Calculated properties

indium scandium selenide (InScSe3) [P6_3/mmc], (11-20) facet, d_slab = 8.6 Å
functional: DFT (PBEsol)
electron affinity (EA): 4.2 eV

cobalt copper telluride (CoCuTe4) [P2_1/c]
functional: vdW-DF
density of electronic states g(E) within roughly 0.4 eV on either side of the Fermi level: 0.400 states/eV per atom

RbCs3Br2I2 [R-3m], neutral iodine vacancy, 32-atom supercell
functional: DFT (PBEsol)
mean radial shift ⟨Δr⟩ of the defect's first neighbours (negative if inward): -0.022 Å
maximum atomic displacement in the host lattice: 0.041 Å

TaNbP2 [Pc], (010) surface, 14.1 Å film
functional: MACE-MPA-0+D3(BJ) (machine-learned potential)
surface formation energy: 2.8 J/m²